First-principles data

Task: estimate the optB86b-vdW on r2SCAN geometries result for a substitutional Os impurity at the Ta site (OsTa) in Ta2C [P-3m1] (rich limits set by the pure elements or spontaneous vacancies, ignoring other compounds) (remark: not checked against measurements).
Answer: solution energy (Ta-rich, Os from bulk Os) 1.74 eV and solution energy (C-rich, Os from bulk Os) 0.75 eV